Simulation summary

Within r2SCAN, Ba₃Ga₂Sn₂ [Immm] is found to have a mean Bader charge on barium atoms of 1.20 e, a mean Bader charge on gallium atoms of -0.56 e and a mean Bader charge on tin atoms of -1.24 e. Within r²SCAN+rVV10, C₄H₁₀Cl₄HfSe₂ [P2₁] is found to have a mean Bader charge on hafnium atoms of 2.37 e, a mean Bader charge on carbon atoms of -0.20 e, a mean Bader charge on hydrogen atoms of 0.08 e, a mean Bader charge on selenium atoms of 0.13 e and a mean Bader charge on chlorine atoms of -0.66 e. MnCr₂VO₈ [Cmmm] was studied in r²SCAN+U, where its mean Bader charge on manganese atoms equals 2.04 e, its mean Bader charge on chromium atoms equals 2.02 e, its mean Bader charge on vanadium atoms equals 2.40 e and its mean Bader charge on oxygen atoms equals -1.06 e. Within r²SCAN+rVV10, K₈CaTe₆ [I4̄2m] is found to have a mean Bader charge on potassium atoms of 0.77 e, a mean Bader charge on calcium atoms of 1.46 e and a mean Bader charge on tellurium atoms of -1.27 e. LaMg11Cu [C2/m] was studied in r2SCAN, where its mean Bader charge on lanthanum atoms equals 1.07 e and its mean Bader charge on copper atoms equals -4.98 e. Within r2SCAN, LuCu₂Si₂ [I4/mmm] is found to have a mean Bader charge on lutetium atoms of 1.68 e, a mean Bader charge on copper atoms of -0.32 e and a mean Bader charge on silicon atoms of -0.52 e. Sr₂Ag₂TeSF₂ [P4mm] was studied in r2SCAN, where its mean Bader charge on silver atoms equals 0.22 e, its mean Bader charge on strontium atoms equals 1.63 e, its mean Bader charge on tellurium atoms equals -0.88 e, its mean Bader charge on sulfur atoms equals -1.09 e and its mean Bader charge on fluorine atoms equals -0.87 e. Within r2SCAN, LaPdBN [P4/nmm] is found to have a mean Bader charge on lanthanum atoms of 1.72 e, a mean Bader charge on palladium atoms of -0.42 e, a mean Bader charge on boron atoms of 0.80 e and a mean Bader charge on nitrogen atoms of -2.10 e.